First-principles data

PBEsol on HSE06 geometries run on 3C-carborundum [F-43m, #216], Cr incorporated on the Si sublattice, 3C polytype, charge +1, spin 1/2, about D2d symmetry, nucleus: Si with 4 C at 1.88 to 1.89 Å, 4.36 Å from the atom with the most spin, mean of 4 alike (remark: the isotropic part lacks core polarization) finished: isotropic ²⁹Si hyperfine parameter A_iso = -1.12 MHz, A_dip(²⁹Si) (A∥ = A_iso + 2A_dip) = -0.24 MHz